Task: estimate the r²SCAN result for Cd6S2Se3Te [Cm].
Answer: formation energy -0.7 eV per atom

Q: What does r2SCAN+SOC give for InGa2 [I4/mmm]?
A: The density of states within about 0.2 eV of the Fermi level is 0.398 states/eV per atom and the mean Fermi velocity is 14.00 10⁵ m/s.

Q: What does SevenNet-0 (machine-learned potential) give for HgBe4S5 [I-4]?
A: The shear modulus (Hill average) is 38.05 GPa, the Young's modulus (Hill average) is 97.31 GPa, the elastic constant C11 is 116.7 GPa, the elastic constant C12 is 47.04 GPa, the elastic constant C13 is 55.21 GPa and the elastic constant C33 is 111.4 GPa.

Task: estimate the PBEsol+DMFT result for Ti3Cu4SiGe [P-6].
Answer: largest lasting moment of a d shell in the paramagnet 0.158 μB, largest instantaneous moment of a d shell 1.658 μB and mass enhancement of the quasiparticles 1.175

Q: What does rVV10 give for AlB2N3 [P63/m]?
A: The mean electron effective mass is 0.43 electron masses.

Q: What does r²SCAN give for Nb2CoCu [I4/mmm] (-3% uniaxial strain along [110])?
A: The mean transverse strain is 0.828 %.

Task: estimate the r²SCAN result for CuWS4 [P2/c] (pressurized to 6 GPa).
Answer: density of states within about 0.4 eV of the Fermi level 0.466 states/eV per atom

Task: estimate the SevenNet-l3i5 (machine-learned potential) result for Cu2AlInO4 [R-3m] (keeping the Cu2InGaO4 lattice).
Answer: elastic constant C44 30.25 GPa, Poisson's ratio (Hill average) 0.348, longitudinal speed of sound in a polycrystal 5.791 km/s, transverse speed of sound in a polycrystal 2.798 km/s and elastic Debye temperature 400.7 K